DFT results

According to r2SCAN + spin-orbit coupling + Boltzmann transport with a constant relaxation time, SrPd2Si2 [I4/mmm] (r2SCAN structure) (remark: the same calculation in r2SCAN missed its lab check on Hall coefficients for a constant mean free path; a component's sign depends on the scattering that is assumed) has an ordinary low-field Hall coefficient RH for B ∥ a at 295 K (negative for electrons) of 1.14 ×10⁻¹⁰ m³/C, a weak-field ordinary Hall constant at 295 K for a c-axis field (positive if hole-like) of -0.571 ×10⁻¹⁰ m³/C and an orientation-averaged normal Hall coefficient at 295 K (low field, negative for n-type conduction) of 0.569 ×10⁻¹⁰ m³/C.
At the PBEsol + Boltzmann transport with a constant mean free path level, NbIr [Pmma] (r2SCAN structure, axes b < c < a) (remark: the same calculation in r2SCAN missed its lab check) shows an ordinary low-field Hall coefficient RH for B ∥ a at 295 K (negative for electrons) of 0.073 ×10⁻¹⁰ m³/C, an ordinary Hall effect (OHE) coefficient in a weak b-axis magnetic field at 295 K (negative for electrons) of 1.51 ×10⁻¹⁰ m³/C, a weak-field ordinary Hall constant at 295 K for a c-axis field (positive if hole-like) of 0.846 ×10⁻¹⁰ m³/C and an orientation-averaged normal Hall coefficient at 295 K (low field, negative for n-type conduction) of 0.809 ×10⁻¹⁰ m³/C.
According to LAK + Boltzmann transport with a constant relaxation time, Ir₃Lu₂Si₅ [Ibam] (relaxed using the r2SCAN functional, c the shortest axis and b the longest) (remark: the same calculation in r2SCAN missed its lab check on Hall coefficients for a constant mean free path) has an ordinary low-field Hall coefficient RH for B ∥ a at 295 K (negative for electrons) of 8.96 ×10⁻¹⁰ m³/C, an ordinary Hall effect (OHE) coefficient in a weak b-axis magnetic field at 295 K (negative for electrons) of -1.97 ×10⁻¹⁰ m³/C, a weak-field ordinary Hall constant at 295 K for a c-axis field (positive if hole-like) of 5.63 ×10⁻¹⁰ m³/C and an orientation-averaged normal Hall coefficient at 295 K (low field, negative for n-type conduction) of 4.21 ×10⁻¹⁰ m³/C.
At the r2SCAN + spin-orbit coupling + Boltzmann transport with a constant mean free path level, Y2Ru3Ge5 [Ibam] (r2SCAN structure, axes c < a < b) (remark: the same calculation in r2SCAN missed its lab check; the mean Hall coefficient's sign depends on the scattering that is assumed; so anisotropic that a polycrystal's value can lie far from the mean) shows an ordinary low-field Hall coefficient RH for B ∥ a at 295 K (negative for electrons) of -24.5 ×10⁻¹⁰ m³/C, an ordinary Hall effect (OHE) coefficient in a weak b-axis magnetic field at 295 K (negative for electrons) of 7.70 ×10⁻¹⁰ m³/C, a weak-field ordinary Hall constant at 295 K for a c-axis field (positive if hole-like) of 2.01 ×10⁻¹⁰ m³/C and an orientation-averaged normal Hall coefficient at 295 K (low field, negative for n-type conduction) of -4.93 ×10⁻¹⁰ m³/C.